First-principles data

reaction Al(Me-amd)Cl2* → Al(Me-amd)Cl* + Cl* on Al/Cu-terminated θ-CuAl2(101), Me-amd: N,N'-dimethylacetamidinate | harmonic transition-state theory on rev-vdW-DF2 (remark: this method missed its lab check on barriers; an earlier saddle may be higher; no saddle was found on the path) | log10 k_fwd (s⁻¹) at 200 °C 12.9 | log10 k_fwd (s⁻¹) at 300 °C 13.1 | log10 k_fwd (s⁻¹) at 400 °C 13.1 | log₁₀(k_−1/s⁻¹), reverse step, per site with θ = 1 for each reacting adsorbate, T = 300 °C 12.9 | log10 of the reactive sticking coefficient at 300 °C 0.0
O vacancy with added 2 H near the interface of SiO2 on Si(001) (model 3), depth in a-SiO₂ = 0.4 Å, relative to interface 1 | HSE06 (remark: one site in one model; not checked against measurements) | passivation reaction energy ΔEr (products minus reactants, H₂ molecules as the atom reservoir, EF at mid-gap of Si) -0.42 eV
first transition state of the OH⁻ (with N(CH₃)₄⁺) cleavage of the Si-N bond in Si(CH₃)(NH₂)₂-NHSiH₃, a cluster model of SiCN, in water, 3 further explicit waters, etchant at 1 mol/L, its parts already together, associative path; at this point: Si-O forms | B3LYP-D4/C-PCM | internuclear distance of the scissile Si–N bond to the leaving group 1.740 Å | imaginary-mode frequency νi (magnitude) 124 cm^-1 | bond-forming Si–O distance 2.544 Å | attack angle relative to the bond to the leaving group 79 °
a-Si:H with 10 at.% H (H₁₂Si₁₀₈ model), reaction Si-H + H2S → Si-SH + H2 of one molecule with one Si-H bond, chosen typical bond 1.49 Å, attacked Si 1×H + 3×Si, leaving H 1×Si | r2SCAN+rVV10 (remark: not checked against measurements; a learned potential made the glass; other bonds change too; some cells of the glass have a lower form) | encounter complex energy relative to the infinitely separated molecule and glass 1.46 eV
clean (111) surface of platinum, O atom (in C5MoO5; bonded to C; O-C 1.16 Å; one of 3 alike) of reacted Mo(CO)6 (split into C5MoO5 (on Pt) and CO (on Pt)), surface concentration Γ = 0.94 nm⁻² | PBEsol ΔSCF on r2SCAN+rVV10 geometries (remark: not checked against measurements; other products may be lower) | O 1s XPS chemical shift (work function of the adsorbate-free surface added) from O bound to C in gas-phase molybdenum hexacarbonyl -2.90 eV
O interstitial near the amorphous Al₂O₃/amorphous SiO₂ interface, 0.9 Å from interface 2 in a-Al₂O₃, bonded to 4 Al for q = +2 and to 4 Al for q = -2 | HSE06 (remark: one site in one model; the defect moves or rebonds away from this site; not converged with the cell's size; an unsure charge correction; this method missed its lab check) | effective correlation energy U_eff at charge state +1 -0.30 eV
Sc(N(CH3)2)3 adsorbed on Al/Sc-terminated Al3Sc(111) precovered with 6.9 CH3 per nm², slab cell with a surface area of 2.03 nm² | rev-vdW-DF2 (remark: this method missed its lab check on clean surfaces) | energy of adsorption (negative = exothermic) -1.21 eV
α-AlF3(01-12) with one added AlF3 unit, ligand transfer F* + TiCl4 → Cl* + TiFCl3, which hands Cl to the added Al atom (originally bonded to 5 F; already with 2 Cl in place of as many F), 1.92 nm² cell | r2SCAN+rVV10 (remark: not checked against measurements) | adsorption energy E_ads prior to reaction, with negative values for exothermic adsorption -1.68 eV